a-InGaZnO₄ cooled at a rate of 3 × 10¹² K/s, Ga atom (bonded to 4 O; 2.43 Å from the defect) at an O vacancy holding one H (charge -1; as H on metal; the missing O was bonded to 3 Ga; nearest metals Ga at 1.9 Å, Ga at 2.4 Å, Ga at 2.5 Å, Ga at 2.7 Å and Zn at 3.4 Å) by LAK on r2SCAN geometries (remark: such values missed their lab check; a learned potential made the glass; it may ionize in a larger cell; metals trap two of the electrons, and in HSE06 such forms are almost never as stable as charge +1) => quadrupole interaction constant C_Q of the ⁷¹Ga nucleus 18.1 MHz
amorphous Ga₂O₃ (a-Ga₂O₃), Ga atom (bonded to 4 O at 1.80 to 1.88 Å), quenched sample no. 1, free of defects by LAK on r2SCAN geometries (remark: such values missed their lab check; a learned potential made the glass) => quadrupole interaction constant C_Q of the ⁷¹Ga nucleus 16.2 MHz